First-principles data

Calculations on a bilayer of GaSe-type GaInS2 (S-Ga-In-S from the bottom) on PtSe2 in AbC AbbA stacking (sites lettered from the bottom, anions in capitals, strained to a common lattice) with LDA (remark: not checked against measurements) yield an energy of the valence band top measured from the vacuum level above of -5.805 eV and a conduction band minimum relative to the top vacuum level of -4.659 eV.

With r2SCAN, we obtain for a freestanding [2-1-10]-oriented nanowire, 0.47 nm in diameter, of Cu2Al3 in P-3m1, no. 164 (5 atoms per repeat, as Al3Cu2) (remark: this method missed its lab check on elements' work functions; magnetic here, unlike the bulk, perhaps spuriously) a Φ of 4.04 eV.